DFT results

## RaSn₃Br₈ (R-3m, No. 166)
r²SCAN+rVV10 shifted to the HSE06 gap results
lowest photon energy with direct absorption coefficient α_dir ≥ 1 μm⁻¹: 3.20 eV
computed optical absorption onset relative to E_g: 0.54 eV
lowest photon energy with direct absorption coefficient α_dir ≥ 10 μm⁻¹: 3.57 eV
direct contribution to the absorption coefficient at 589 nm: 0.00 per μm
ideal solar cell efficiency for a 0.5 μm thick absorber with direct absorption only: 2.7 %

## KNaSnF₆ (Pna2₁, No. 33)
r²SCAN shifted to the HSE06 gap results
lowest photon energy with direct absorption coefficient α_dir ≥ 1 μm⁻¹: 8.11 eV
computed optical absorption onset relative to E_g: 0.23 eV
lowest photon energy with direct absorption coefficient α_dir ≥ 10 μm⁻¹: 8.53 eV
direct contribution to the absorption coefficient at 589 nm: 0.00 per μm
ideal solar cell efficiency for a 0.5 μm thick absorber with direct absorption only: 0.0 %

## AgCdRhF6 (P42nm)
r²SCAN shifted to the HSE06 gap results
lowest photon energy with direct absorption coefficient α_dir ≥ 1 μm⁻¹: 3.44 eV
computed optical absorption onset relative to E_g: 0.14 eV
lowest photon energy with direct absorption coefficient α_dir ≥ 10 μm⁻¹: 3.78 eV
direct contribution to the absorption coefficient at 589 nm: 0.00 per μm
ideal solar cell efficiency for a 0.5 μm thick absorber with direct absorption only: 1.5 %

## CH₃KN₂O (Pbca, No. 61)
r²SCAN+rVV10 shifted to the HSE06 gap results
lowest photon energy with direct absorption coefficient α_dir ≥ 1 μm⁻¹: 6.48 eV
computed optical absorption onset relative to E_g: 0.43 eV
lowest photon energy with direct absorption coefficient α_dir ≥ 10 μm⁻¹: 6.84 eV
direct contribution to the absorption coefficient at 589 nm: 0.00 per μm
ideal solar cell efficiency for a 0.5 μm thick absorber with direct absorption only: 0.0 %

## C₄H₆AgN₃O₃S (P-1, No. 2)
r²SCAN+rVV10 shifted to the HSE06 gap results
lowest photon energy with direct absorption coefficient α_dir ≥ 1 μm⁻¹: 4.72 eV
computed optical absorption onset relative to E_g: 0.56 eV
lowest photon energy with direct absorption coefficient α_dir ≥ 10 μm⁻¹: 5.27 eV
direct contribution to the absorption coefficient at 589 nm: 0.00 per μm
ideal solar cell efficiency for a 0.5 μm thick absorber with direct absorption only: 0.0 %

## Rb3CoF6 (C2/m)
r²SCAN+U shifted to the HSE06 gap results
lowest photon energy with direct absorption coefficient α_dir ≥ 1 μm⁻¹: 4.29 eV
computed optical absorption onset relative to E_g: 0.10 eV
lowest photon energy with direct absorption coefficient α_dir ≥ 10 μm⁻¹: 5.47 eV
direct contribution to the absorption coefficient at 589 nm: 0.00 per μm
ideal solar cell efficiency for a 0.5 μm thick absorber with direct absorption only: 0.0 %

## Nb₂O₅ (P2₁2₁2₁, No. 19)
r²SCAN shifted to the HSE06 gap results
lowest photon energy with direct absorption coefficient α_dir ≥ 1 μm⁻¹: 4.63 eV
computed optical absorption onset relative to E_g: 0.05 eV
lowest photon energy with direct absorption coefficient α_dir ≥ 10 μm⁻¹: 5.07 eV
direct contribution to the absorption coefficient at 589 nm: 0.00 per μm
ideal solar cell efficiency for a 0.5 μm thick absorber with direct absorption only: 0.0 %

## K₄MgCl₆ (R-3c, No. 167)
r²SCAN+rVV10 shifted to the HSE06 gap results
lowest photon energy with direct absorption coefficient α_dir ≥ 1 μm⁻¹: 6.54 eV
computed optical absorption onset relative to E_g: 0.05 eV
lowest photon energy with direct absorption coefficient α_dir ≥ 10 μm⁻¹: 7.29 eV
direct contribution to the absorption coefficient at 589 nm: 0.00 per μm
ideal solar cell efficiency for a 0.5 μm thick absorber with direct absorption only: 0.0 %

## CsCaBiO3 (P21/m)
r²SCAN+rVV10 shifted to the HSE06 gap results
lowest photon energy with direct absorption coefficient α_dir ≥ 1 μm⁻¹: 3.72 eV
computed optical absorption onset relative to E_g: 0.27 eV
lowest photon energy with direct absorption coefficient α_dir ≥ 10 μm⁻¹: 3.80 eV
direct contribution to the absorption coefficient at 589 nm: 0.00 per μm
ideal solar cell efficiency for a 0.5 μm thick absorber with direct absorption only: 0.5 %

## NaCdZn₂F₇ (Imma, No. 74)
r²SCAN shifted to the HSE06 gap results
lowest photon energy with direct absorption coefficient α_dir ≥ 1 μm⁻¹: 6.57 eV
computed optical absorption onset relative to E_g: 1.47 eV
lowest photon energy with direct absorption coefficient α_dir ≥ 10 μm⁻¹: 7.28 eV
direct contribution to the absorption coefficient at 589 nm: 0.00 per μm
ideal solar cell efficiency for a 0.5 μm thick absorber with direct absorption only: 0.0 %

## Li₂MgGeSe₄ (Pmn2₁, No. 31)
r²SCAN shifted to the HSE06 gap results
lowest photon energy with direct absorption coefficient α_dir ≥ 1 μm⁻¹: 2.95 eV
computed optical absorption onset relative to E_g: 0.12 eV
lowest photon energy with direct absorption coefficient α_dir ≥ 10 μm⁻¹: 3.52 eV
direct contribution to the absorption coefficient at 589 nm: 0.00 per μm
ideal solar cell efficiency for a 0.5 μm thick absorber with direct absorption only: 5.4 %

## NaLiGe2Cl6 (R3)
r²SCAN+rVV10 shifted to the HSE06 gap results
lowest photon energy with direct absorption coefficient α_dir ≥ 1 μm⁻¹: 4.65 eV
computed optical absorption onset relative to E_g: 0.06 eV
lowest photon energy with direct absorption coefficient α_dir ≥ 10 μm⁻¹: 4.88 eV
direct contribution to the absorption coefficient at 589 nm: 0.00 per μm
ideal solar cell efficiency for a 0.5 μm thick absorber with direct absorption only: 0.0 %

## Na₂LiAlH₆ (R-3, No. 148)
r²SCAN shifted to the HSE06 gap results
lowest photon energy with direct absorption coefficient α_dir ≥ 1 μm⁻¹: 4.76 eV
computed optical absorption onset relative to E_g: 0.71 eV
lowest photon energy with direct absorption coefficient α_dir ≥ 10 μm⁻¹: 5.26 eV
direct contribution to the absorption coefficient at 589 nm: 0.00 per μm
ideal solar cell efficiency for a 0.5 μm thick absorber with direct absorption only: 0.0 %

## NaNpN₂ (C2/m, No. 12)
r²SCAN shifted to the HSE06 gap results
lowest photon energy with direct absorption coefficient α_dir ≥ 1 μm⁻¹: 2.95 eV
computed optical absorption onset relative to E_g: 0.06 eV
lowest photon energy with direct absorption coefficient α_dir ≥ 10 μm⁻¹: 2.99 eV
direct contribution to the absorption coefficient at 589 nm: 0.00 per μm
ideal solar cell efficiency for a 0.5 μm thick absorber with direct absorption only: 5.1 %

## BaSrCoO₄ (P2₁/m, No. 11)
r²SCAN+U shifted to the HSE06 gap results
lowest photon energy with direct absorption coefficient α_dir ≥ 1 μm⁻¹: 3.32 eV
computed optical absorption onset relative to E_g: 0.03 eV
lowest photon energy with direct absorption coefficient α_dir ≥ 10 μm⁻¹: 3.78 eV
direct contribution to the absorption coefficient at 589 nm: 0.00 per μm
ideal solar cell efficiency for a 0.5 μm thick absorber with direct absorption only: 2.1 %

## SrBe2H6 (C2/m)
r²SCAN shifted to the HSE06 gap results
lowest photon energy with direct absorption coefficient α_dir ≥ 1 μm⁻¹: 4.88 eV
computed optical absorption onset relative to E_g: 0.70 eV
lowest photon energy with direct absorption coefficient α_dir ≥ 10 μm⁻¹: 5.67 eV
direct contribution to the absorption coefficient at 589 nm: 0.00 per μm
ideal solar cell efficiency for a 0.5 μm thick absorber with direct absorption only: 0.0 %

## Ba₂AlNbO₆ (R-3m, No. 166)
r²SCAN shifted to the HSE06 gap results
lowest photon energy with direct absorption coefficient α_dir ≥ 1 μm⁻¹: 4.70 eV
computed optical absorption onset relative to E_g: 0.48 eV
lowest photon energy with direct absorption coefficient α_dir ≥ 10 μm⁻¹: 5.13 eV
direct contribution to the absorption coefficient at 589 nm: 0.00 per μm
ideal solar cell efficiency for a 0.5 μm thick absorber with direct absorption only: 0.0 %

## C₁₂H₈Br₂CoN₄ (P-1, No. 2)
r²SCAN+rVV10 shifted to the HSE06 gap results
lowest photon energy with direct absorption coefficient α_dir ≥ 1 μm⁻¹: 3.38 eV
computed optical absorption onset relative to E_g: 0.56 eV
lowest photon energy with direct absorption coefficient α_dir ≥ 10 μm⁻¹: 4.76 eV
direct contribution to the absorption coefficient at 589 nm: 0.00 per μm
ideal solar cell efficiency for a 0.5 μm thick absorber with direct absorption only: 1.3 %

## C₂₆H₂₉NO₆ (P1, No. 1)
r²SCAN+rVV10 shifted to the HSE06 gap results
lowest photon energy with direct absorption coefficient α_dir ≥ 1 μm⁻¹: 4.61 eV
computed optical absorption onset relative to E_g: 0.01 eV
lowest photon energy with direct absorption coefficient α_dir ≥ 10 μm⁻¹: 4.93 eV
direct contribution to the absorption coefficient at 589 nm: 0.00 per μm
ideal solar cell efficiency for a 0.5 μm thick absorber with direct absorption only: 0.0 %

## Cd₃SeF₄ (Cc, No. 9)
r²SCAN shifted to the HSE06 gap results
lowest photon energy with direct absorption coefficient α_dir ≥ 1 μm⁻¹: 3.33 eV
computed optical absorption onset relative to E_g: 0.46 eV
lowest photon energy with direct absorption coefficient α_dir ≥ 10 μm⁻¹: 4.00 eV
direct contribution to the absorption coefficient at 589 nm: 0.00 per μm
ideal solar cell efficiency for a 0.5 μm thick absorber with direct absorption only: 2.6 %

## Ba₂SiO₄ (P2₁/m, No. 11)
r²SCAN shifted to the HSE06 gap results
lowest photon energy with direct absorption coefficient α_dir ≥ 1 μm⁻¹: 6.53 eV
computed optical absorption onset relative to E_g: 0.41 eV
lowest photon energy with direct absorption coefficient α_dir ≥ 10 μm⁻¹: 6.91 eV
direct contribution to the absorption coefficient at 589 nm: 0.00 per μm
ideal solar cell efficiency for a 0.5 μm thick absorber with direct absorption only: 0.0 %

## SrSO₄ (P2₁/c, No. 14)
r²SCAN shifted to the HSE06 gap results
lowest photon energy with direct absorption coefficient α_dir ≥ 1 μm⁻¹: 9.10 eV
computed optical absorption onset relative to E_g: 1.08 eV
lowest photon energy with direct absorption coefficient α_dir ≥ 10 μm⁻¹: 9.26 eV
direct contribution to the absorption coefficient at 589 nm: 0.00 per μm
ideal solar cell efficiency for a 0.5 μm thick absorber with direct absorption only: 0.0 %

## BaBi₂O₄ (R-3m, No. 166)
r²SCAN+rVV10 shifted to the HSE06 gap results
lowest photon energy with direct absorption coefficient α_dir ≥ 1 μm⁻¹: 3.58 eV
computed optical absorption onset relative to E_g: 0.42 eV
lowest photon energy with direct absorption coefficient α_dir ≥ 10 μm⁻¹: 3.71 eV
direct contribution to the absorption coefficient at 589 nm: 0.00 per μm
ideal solar cell efficiency for a 0.5 μm thick absorber with direct absorption only: 0.8 %

## SrPbF₄ (P4/mmm, No. 123)
r²SCAN shifted to the HSE06 gap results
lowest photon energy with direct absorption coefficient α_dir ≥ 1 μm⁻¹: 6.44 eV
computed optical absorption onset relative to E_g: 0.82 eV
lowest photon energy with direct absorption coefficient α_dir ≥ 10 μm⁻¹: 6.55 eV
direct contribution to the absorption coefficient at 589 nm: 0.00 per μm
ideal solar cell efficiency for a 0.5 μm thick absorber with direct absorption only: 0.0 %

## K4ZnF6 (R-3c)
r²SCAN shifted to the HSE06 gap results
lowest photon energy with direct absorption coefficient α_dir ≥ 1 μm⁻¹: 8.31 eV
computed optical absorption onset relative to E_g: 1.01 eV
lowest photon energy with direct absorption coefficient α_dir ≥ 10 μm⁻¹: 8.80 eV
direct contribution to the absorption coefficient at 589 nm: 0.00 per μm
ideal solar cell efficiency for a 0.5 μm thick absorber with direct absorption only: 0.0 %

## Ga2O3 (R-3)
r²SCAN shifted to the HSE06 gap results
lowest photon energy with direct absorption coefficient α_dir ≥ 1 μm⁻¹: 4.87 eV
computed optical absorption onset relative to E_g: 0.25 eV
lowest photon energy with direct absorption coefficient α_dir ≥ 10 μm⁻¹: 5.66 eV
direct contribution to the absorption coefficient at 589 nm: 0.00 per μm
ideal solar cell efficiency for a 0.5 μm thick absorber with direct absorption only: 0.0 %

## hexagonal Tb(OH)3 (P63/m)
r²SCAN shifted to the HSE06 gap results
remark: 4f levels left out
lowest photon energy with direct absorption coefficient α_dir ≥ 1 μm⁻¹: 5.54 eV
computed optical absorption onset relative to E_g: 0.06 eV
lowest photon energy with direct absorption coefficient α_dir ≥ 10 μm⁻¹: 6.59 eV
direct contribution to the absorption coefficient at 589 nm: 0.00 per μm
ideal solar cell efficiency for a 0.5 μm thick absorber with direct absorption only: 0.0 %

## NiFeF₄ (Pnc2, No. 30)
r²SCAN+U shifted to the HSE06 gap results
lowest photon energy with direct absorption coefficient α_dir ≥ 1 μm⁻¹: 3.77 eV
computed optical absorption onset relative to E_g: 0.05 eV
lowest photon energy with direct absorption coefficient α_dir ≥ 10 μm⁻¹: 5.73 eV
direct contribution to the absorption coefficient at 589 nm: 0.00 per μm
ideal solar cell efficiency for a 0.5 μm thick absorber with direct absorption only: 0.3 %

## LaBi3O4Cl4 (Amm2)
r²SCAN shifted to the HSE06 gap + spin-orbit coupling results
lowest photon energy with direct absorption coefficient α_dir ≥ 1 μm⁻¹: 3.60 eV
computed optical absorption onset relative to E_g: 0.38 eV
lowest photon energy with direct absorption coefficient α_dir ≥ 10 μm⁻¹: 4.18 eV
direct contribution to the absorption coefficient at 589 nm: 0.00 per μm
ideal solar cell efficiency for a 0.5 μm thick absorber with direct absorption only: 1.0 %

## Al₃Np(BO₃)₄ (C2, No. 5)
r²SCAN shifted to the HSE06 gap results
lowest photon energy with direct absorption coefficient α_dir ≥ 1 μm⁻¹: 3.89 eV
computed optical absorption onset relative to E_g: 0.02 eV
lowest photon energy with direct absorption coefficient α_dir ≥ 10 μm⁻¹: 8.53 eV
direct contribution to the absorption coefficient at 589 nm: 0.00 per μm
ideal solar cell efficiency for a 0.5 μm thick absorber with direct absorption only: 0.1 %

## CsAcSe₂ (R-3m, No. 166)
r²SCAN+rVV10 shifted to the HSE06 gap results
lowest photon energy with direct absorption coefficient α_dir ≥ 1 μm⁻¹: 3.39 eV
computed optical absorption onset relative to E_g: 0.20 eV
lowest photon energy with direct absorption coefficient α_dir ≥ 10 μm⁻¹: 3.58 eV
direct contribution to the absorption coefficient at 589 nm: 0.00 per μm
ideal solar cell efficiency for a 0.5 μm thick absorber with direct absorption only: 1.6 %

## huntite-type SmFe₃(BO₃)₄
r²SCAN+U shifted to the HSE06 gap results
remark: 4f levels left out
lowest photon energy with direct absorption coefficient α_dir ≥ 1 μm⁻¹: 3.87 eV
computed optical absorption onset relative to E_g: 0.11 eV
lowest photon energy with direct absorption coefficient α_dir ≥ 10 μm⁻¹: 4.20 eV
direct contribution to the absorption coefficient at 589 nm: 0.00 per μm
ideal solar cell efficiency for a 0.5 μm thick absorber with direct absorption only: 0.2 %